Computed values

formula, case, method, remark, energy change on reactive adsorption of the gas-phase molecule (negative if exothermic) [eV]
"XeF₂-adsorbed hydroxylated m-HfO₂ (001) surface, 7.6 bridging OH groups/nm²", "coverage 0.95 per nm², reacted: split into Xe (unbound) and 2 × F (on Hf), 2 Xe-F bonds opened", rev-vdW-DF2//r²SCAN+rVV10, not checked against measurements; other products may be lower, -1.44